{"compound": "SrCuBiSe₃", "space_group": "P2₁/m", "method": "WC", "remark": "doubtful: it includes the strain energy of another functional's geometry", "E_form [eV atom⁻¹]": -0.90}
{"compound": "MgBe₂Sb₂", "space_group": "P-3m1", "method": "HSE06 hybrid DFT", "remark": "doubtful: it includes the strain energy of another functional's geometry", "E_form [eV atom⁻¹]": -0.04}
{"compound": "Zn3InGaO6", "space_group": "R3m", "method": "MACE-MPA-0 (machine-learned potential)", "E_form [eV atom⁻¹]": -1.71}
{"compound": "CaTlInBr₄", "space_group": "Cm", "method": "DFT-LDA", "remark": "doubtful: it includes the strain energy of another functional's geometry", "E_form [eV atom⁻¹]": -1.47}